Simulation summary

rev-vdW-DF2//r2SCAN+rVV10 gives the reaction Al* + CH3OH(g) → Al(OCH3)* + H* (on O) at a top Al atom (originally bonded to 3 O) on bare amorphous Al2O3 (1.11 nm² cell) (remark: not checked against measurements; one patch of a glass that a learned potential made) a ΔE of ligand uptake of -2.21 eV.

r²SCAN gives the N–C complex (N_{B}–C_{B}) in hexagonal boron nitride (at the measured lattice, charge -1, atom: N with 2 N at 1.45 to 1.46 Å, part of the defect) a N Bader charge q (ground state) of -0.29 e and a shift in the QTAIM atomic charge of N from its value in the defect-free crystal of 1.93 e.

G0W0@ωB97X-D3(BJ)//ωB97X-D3(BJ) predicts that gaseous SiMe(NMe2)3 (name: tris(dimethylamino)(methyl)silane) has a negative of the energy of occupied level 7 relative to vacuum, counted from the highest, degenerate levels grouped of 14.9 eV, a negative of the energy of occupied level 8 relative to vacuum, counted from the highest, degenerate levels grouped of 15.4 eV, a negative of the energy of occupied level 9 relative to vacuum, counted from the highest, degenerate levels grouped of 16.2 eV and a negative of the energy of occupied level 10 relative to vacuum, counted from the highest, degenerate levels grouped of 17.1 eV.

GGA-PBEsol gives the band of the symmetric Si-C stretch of CH3 bonded to Si (one mode per cell) at the reacting site after the step SiMe3(NMe2) → SiMe3* + NMe2* on Ru(0001) with 0.25 ML of O in hcp hollows, (2×2) (1.0 nm² surface cell) (remark: the product may have lower forms) a d_avg of the bonds involved in the stretching mode of 1.864 Å.

HSE06-D3(BJ)//r2SCAN+rVV10 gives the etch step (*Ge)2(*SiH)Ge• + C2F6(g) → (*Ge)2(*SiH)GeF + CF3(CF2)(g) (the dangling bond taking F from C2F6) on Si0.5Ge0.5(100)-(2×1), with one H on each dimer atom (1.22 nm² cell) (remark: its k-points omit Γ, so the gap may be too wide; one random arrangement of the alloy) a lowest unoccupied eigenvalue of the reacted slab, referenced to the vacuum level, with no gas-phase products present of -3.56 eV.

r2SCAN+rVV10 predicts that monoclinic (P21/c) Hf0.5Zr0.5O2 with Tb on 18.8% of the cation sites and compensating vacancies on 4.69% of the O sites (stress-free, one quasi-random Hf13Zr13Tb6O61 cell) (remark: not checked against measurements) has a B_H of 180 GPa and a VRH shear modulus of 84 GPa.

RPBE on r2SCAN geometries predicts that vacancy-mediated Zr diffusion in RuTi (space group Pm-3m, #221) (replacing titanium, with a titanium-site vacancy as its partner) (remark: not checked against measurements; an upper bound; activation energies built on it missed their lab check) has a barrier to long-range 3D migration of 2.43 eV and a maximum saddle-point energy of the dopant-moving jumps, with the lowest dopant–vacancy pair as zero of 2.31 eV.

r2SCAN on HSE06 geometries gives the La–La complex (La_{Hf}–La_{Hf}) in hafnon (hafnium silicate) (charge -1, spin 1/2, about C2h symmetry, nucleus: La with 8 O at 2.27 to 2.50 Å, part of the defect, 2.33 Å from the atom with the most spin, mean of 2 alike) (remark: the isotropic part lacks core polarization) a ¹³⁹La Fermi contact hyperfine coupling of 3.01 MHz and a ¹³⁹La dipolar hyperfine term A_dip (A∥ = A_iso + 2A_dip) of 49.0 MHz.

one-shot HSE06 on r2SCAN+rVV10 orbitals and geometries predicts that a self-standing CeO2(110) film of 8 cationic layers derived from the bulk Fm-3m fluorite structure (2 NH3 adsorbed on each surface per 42 Å² cell) (remark: not checked against measurements) has a surface energy per unit area (mean of both faces, relative to the crystal and free NH3 at 0 K) of 0.71 J/m², a ΔE vs. bulk cubic (Fm-3m) fluorite plus isolated NH3 at 0 K of 230.2 meV per cation and an energy of adsorption on the initially bare film, per NH3 (negative when energetically favoured) of -0.590 eV.

TASK on r2SCAN+rVV10 geometries predicts that a shorted capacitor of polar (Pca21) Hf0.5Zr0.5O2 (001) between N-ended TiN(111) electrodes (8 cation planes thick, ordered alloy, rock-salt TiN strained to fit the film, abrupt single-domain model, polarization counted from cubic fluorite, with 1/2 H added for each outermost cation at its top interface) (remark: not checked against measurements; an electrode reconstructed; such voltages were far off in lab checks, mostly with the wrong sign) has a built-in bias from the top-minus-bottom electron barrier difference at zero electric displacement of -0.41 V.

r2SCAN molecular dynamics gives one impact of a neutral 15 eV Ar atom on clean amorphous InGaZnO4 surface (incidence angle 0° from the normal, aiming point displaced 0.1 Å from the centre of the widest gap between the outermost atoms, closest approach of the incident line 1.13 Å to O 1.8 Å down and 1.83 Å to Zn 2.4 Å down from the top, substrate temperature 0 K) (remark: the total energy wasn't well conserved; one trajectory, not a mean; a learned potential made the glass) a maximum O recoil energy in the slab of 4.23 eV, a maximum In recoil energy in the slab of 1.13 eV, a maximum Ga recoil energy in the slab of 0.52 eV and a maximum Zn recoil energy in the slab of 1.11 eV.

r2SCAN+rVV10//rev-vdW-DF2 predicts that AlCl3 adsorbed on Al-terminated RuAl(100) precovered with 1.9 dmbd per nm² (1.61 nm² cell, dmbd: 2,3-dimethylbutadiene) (remark: the same calculation in rev-vdW-DF2 missed its lab check on clean surfaces; the clean surface's cell may differ in width) has a change in adsorption energy relative to the clean surface (positive = weaker binding) of 0.03 eV.